{"formula": "amorphous SiO2 with 4.1 OH per nm²", "case": "inhibitor layer of 1-hexyne (bound by BuCCH + H* → C6H11*), 1.45 nm² cell", "xc": "HSE06-D3(BJ)//r2SCAN+rVV10", "remark": "r2SCAN+rVV10 missed its lab check on layers' densities and losses; one patch of a glass that a learned potential made; the slab has a lower form; this layer may not form", "reaction energy per added molecule (from 0 to 0.7 per nm²) [eV]": -2.02, "reaction energy per added molecule (from 0.7 to 1.4 per nm²) [eV]": -1.55, "reaction energy per added molecule (from 1.4 to 2.1 per nm²) [eV]": -1.88, "reaction energy per added molecule (from 2.1 to 2.8 per nm²) [eV]": -1.77, "reaction energy per added molecule (from 2.8 to 3.4 per nm²) [eV]": -1.60, "reaction energy per added molecule (from 3.4 to 4.1 per nm²) [eV]": -1.04}
{"formula": "pristine α-Al2O3(0001)", "case": "ordered monolayer of the carboxylic acid C19H38O2 (R-COOH → RCOO* + H*, R = octadecyl, H* on a surface anion)", "xc": "BEEF-vdW on rev-vdW-DF2 geometries", "remark": "not checked against measurements; a small difference, which magnifies errors", "reaction energy per added molecule (on going from 3.41 to 5.11 per nm², negative if favourable) [eV]": -2.1}
{"formula": "unmodified HfO2(001) in the monoclinic phase", "case": "ordered monolayer of the thiol C10H5F17S (R-SH → RS* + H*, R = 1H,1H,2H,2H-perfluorodecyl, H* on a surface anion)", "xc": "BEEF-vdW on rev-vdW-DF2 geometries", "remark": "not checked against measurements; a small difference, which magnifies errors", "reaction energy per added molecule (on going from 1.90 to 2.53 per nm², negative if favourable) [eV]": -1.9, "reaction energy per added molecule (on going from 2.53 to 3.79 per nm², negative if favourable) [eV]": -1.5}
{"formula": "pristine W(110)", "case": "inhibitor layer of benzoic acid (bound by PhCOOH → C7H5O2* + ½ H2), 1.48 nm² cell", "xc": "r2SCAN+rVV10", "remark": "this method missed its lab check on layers' densities and losses", "reaction energy per added molecule (from 0 to 0.7 per nm²) [eV]": -4.40, "reaction energy per added molecule (from 0.7 to 1.3 per nm²) [eV]": -4.75, "reaction energy per added molecule (from 1.3 to 2 per nm²) [eV]": -4.76, "reaction energy per added molecule (from 2 to 2.7 per nm²) [eV]": -1.25}
{"formula": "bare Cu(111)", "case": "inhibitor layer of 2,2,6,6-tetramethyl-3,5-heptanedione (enol) (bound by Hthd → C11H19O2* + ½ H2), 1.48 nm² cell", "xc": "optB88-vdW//r2SCAN+rVV10", "remark": "r2SCAN+rVV10 missed its lab check on layers' densities and losses", "reaction energy per added molecule (from 0 to 0.7 per nm²) [eV]": -0.68, "reaction energy per added molecule (from 0.7 to 1.3 per nm²) [eV]": -0.72, "reaction energy per added molecule (from 1.3 to 2 per nm²) [eV]": 0.27}
{"formula": "pristine Ru(0001)", "case": "inhibitor layer of thiophene (bound by thiophene → C4H4S*), 1.57 nm² cell", "xc": "rev-vdW-DF2//r2SCAN+rVV10", "remark": "r2SCAN+rVV10 missed its lab check on layers' densities and losses; a denser layer of further products may form", "reaction energy per added molecule (from 1.9 to 2.5 per nm²) [eV]": -2.32}
{"formula": "(0001)-oriented β-Si3N4 functionalized with OH (6.0 nm⁻²) and NH (6.0 nm⁻²)", "case": "ordered monolayer of the silanetriol C18H40O3Si (O-H* + R-Si(OH)3 → O-Si(OH)2R* + H2O, R = octadecyl)", "xc": "r2SCAN+rVV10 on rev-vdW-DF2 geometries", "remark": "not checked against measurements; the silanes aren't cross-linked; a small difference, which magnifies errors", "reaction energy per added molecule (on going from 2.00 to 4.00 per nm², negative if favourable) [eV]": -1.5}
{"formula": "clean molybdenum (110) surface", "case": "ordered monolayer of the alcohol C12H26O (R-OH → RO* + ½ H2, R = dodecyl)", "xc": "BEEF-vdW on rev-vdW-DF2 geometries", "remark": "not checked against measurements; a small difference, which magnifies errors", "reaction energy per added molecule (on going from 3.58 to 4.09 per nm², negative if favourable) [eV]": -2.0, "reaction energy per added molecule (on going from 4.09 to 4.77 per nm², negative if favourable) [eV]": -1.7}